Q: What does PBEsol give for rhombohedral yttrium scandium bismuth oxide (YScBi2O6) in R3, No. 146?
A: The theoretical Eg is 2.44 eV.